Simulation summary

According to HSE06, Na2HgF4 (Pbam) has a calculated band gap of 4.06 eV.